Calculated properties

Within rev-vdW-DF2, CH3O adsorbed on Mo(110) precovered with 5.3 Br per nm² (1.12 nm² cell) (remark: the layer rearranges into a higher form than its reference, and a lower one may exist) is found to have a minimum bond length from adsorbed-species oxygen to surface molybdenum of 2.11 Å, a d(C–H) in the adsorbate of 1.10 Å and a d(C–O) in the adsorbate of 1.44 Å.